formula	case	method	remark	absolute electrostatic potential energy difference between the vacuum regions on either side of the slab [eV]	ΔIP vs. bare film (bulk VBM reference, mean of both surfaces) [eV]
a free-standing (001) film of 6 cation layers cut from monoclinic (P21/c) HfO2	with 1 × (O replaced by NH) on each face per 26 Å² cell	HSE06 on r²SCAN+rVV10 geometries	not checked against measurements; sensitive to the arrangement of H	0.00	-1.03